Simulation summary

MoS2, 2D sheet, two monolayers in the same orientation, sulfur above sulfur
functional: HSE03
E_vac − E_CBM: 4.03 eV